First-principles data

Task: estimate the ωB97M-V//ωB97X-D3(BJ) result for the gas-phase protolysis Pt(MeCp)(CH3)Cl2 + HCl → Pt(MeCp)Cl3 + CH4 (remark: this method missed its lab check on activation energies).
Answer: ΔH_TS (298 K, singlet, step 1 of 2, vs. separated reactants) 160.2 kJ/mol

Q: What does PW6B95-D3(BJ)//ωB97X-D3(BJ) give for the gas-phase oxidative addition Rh(EtCp) + H2S → RhH(EtCp)(SH) (remark: the same calculation in ωB97M-V missed its lab check on activation energies)?
A: The H(TS) − H(separated reactants) at 298 K for triplet step 1 of 2 is -90.0 kJ/mol.

Task: estimate the PBE0-D3(BJ)//ωB97X-D3(BJ) result for the gas-phase protolysis PtH(CH3)(cod) + H2 → PtH2(cod) + CH4 (cod: 1,5-cyclooctadiene) (remark: the same calculation in ωB97M-V missed its lab check on activation energies).
Answer: ΔH_TS (298 K, singlet, step 2 of 2, vs. separated reactants) 93.0 kJ/mol

Task: estimate the PW6B95-D3(BJ)//ωB97X-D3(BJ) result for gas-phase SiH2Cl2 addition to Ta((CH3)3CN)(N(CH3)2)3 forming Ta(SiH2ClNC(CH3)3)(N(CH3)2)3Cl (remark: not checked against measurements).
Answer: ΔH_TS (298 K, singlet, step 1 of 2, vs. separated reactants) -9.9 kJ/mol

Q: What does r²SCAN-D4//ωB97X-D3(BJ) give for the gas-phase ligand-exchange reaction HfF4 + SiCl4 → HfClF3 + SiCl3F (remark: not checked against measurements; part of the path wasn't followed, so the barrier may be higher)?
A: The enthalpy change from the separated reactants to the singlet activated complex at 298 K is 41.8 kJ/mol.

Task: estimate the PW6B95-D3(BJ)//ωB97X-D3(BJ) result for the gas-phase ligand exchange Co(Me-amd)2 + Al(CH3)3 → Co(Me-amd)(CH3) + Al(Me-amd)(CH3)2 (Me-amd: N,N'-dimethylacetamidinate) (remark: not checked against measurements).
Answer: ΔH≠ at T = 298 K, quartet spin surface, step 2 of 2, relative to separated reactants -78.6 kJ/mol

Q: What does PBE0-D3(BJ)//ωB97X-D3(BJ) give for the gas-phase ligand exchange Ir(acac)(cod) + TiCl4 → Ir(cod)Cl + Ti(acac)Cl3 (acac: acetylacetonate, cod: 1,5-cyclooctadiene) (remark: not checked against measurements)?
A: The ΔH_TS (298 K, singlet, step 2 of 2, vs. separated reactants) is -0.8 kJ/mol.

Task: estimate the PW6B95-D3(BJ)//ωB97X-D3(BJ) result for the gas-phase ligand exchange MoO2I2 + BCl3 → MoO2ClI + BCl2I (remark: not checked against measurements; a lower saddle may exist).
Answer: ΔH_TS (298 K, singlet, step 1 of 2, vs. separated reactants) 37.9 kJ/mol